MgHg3Se3Te in P3m1 by PBEsol → ΔEf -0.42 eV per atom
Ga3PAs2 in I-4m2 by PET-OMat-S (machine-learned potential) → compression modulus 64 GPa
ScCl3 (scandium chloride) in Pmmn, lattice fixed to that of YCl3 by HSE06+D3 → theoretical electronic band gap 4.33 eV
TiNiSi-type MnCoSi, +2% [010] uniaxial strain, lateral dimensions fixed by PBEsol → magnetic moment per atom 1.12 Bohr magnetons per atom
V4ZnAlC2 (vanadium zinc aluminum carbide) in P-6m2, +1% strain applied along the [1-100] axis by r2SCAN+D3(BJ) → mean atomic volume 11.7 Å3/atom
CrV2MoN4 (chromium vanadium molybdenum nitride) in P-3m1, biaxially strained by +1% in the (0001) plane by PET-OMAD-S (machine-learned potential) → mean atomic volume 8.7 Å3/atom
PdPt3Al8 in Pm-3m by PBEsol → ΔEf -0.82 eV per atom
IrCo6Ni5 intermetallic in Cmmm, +4.5% strain applied along the [001] axis by r2SCAN → DOS within ~0.4 eV of EF 0.841 states/eV per atom, spin polarization ratio near the Fermi energy -60.01 %, highest spin moment of any atom 2.047 μB, energy difference ΔE with respect to the unstrained lattice 13.22 meV atom⁻¹, axial stress under uniaxial loading (tensile positive) 8.564 GPa
ZrV5 in Cmmm by HSE12s (remark: doubtful: it relaxed to a cell whose proportions differ from the given one's by over 8%) → theoretical electronic band gap 0.00 eV
SrMg2Ag4 intermetallic in I4/mmm, +3% strain applied along the [110] axis by HSE06 → theoretical electronic band gap 0.00 eV
HfZrCu2Ga2 intermetallic in P-6m2, ordering with P-6m2 symmetry, 75% of pairs unlike by PET-OMAD-S (machine-learned potential) → ΔEf -0.46 eV per atom
TiIrCoAl in F-43m by PBEsol → ΔEf -0.82 eV per atom
TaIrNi2 intermetallic in P4/mmm by HSE06 → wavenumber of the lowest-lying optical phonon at the Brillouin zone centre (negative if imaginary) 111.5 1/cm
CaSc2FeO6 (calcium scandium iron oxide) in R-3 by CHGNet 0.3.0 (machine-learned potential) → wavenumber of the lowest-lying optical phonon at the Brillouin zone centre (negative if imaginary) 98.75 1/cm
AuAlSnSe4 in C2, I-4 order by B1WC → absorption edge at α = 10 μm⁻¹ 1.973 eV, reflectance (589 nm) 35.04 %, real refractive index (589 nm) 3.733, extinction coefficient at 589 nm 0.764, real refractive index (193 nm) 2.316, extinction coefficient at 193 nm 2.014
NbSn2S3Te2Se in Cm by rev-vdW-DF2 → D_calc 5.360 g/cm3, average nearest-neighbour interatomic distance 2.625 Å, a 14.09 Å, b-axis length 3.690 Å, unit-cell parameter c 9.324 Å, lattice angle β of the conventional cell 103.6 degrees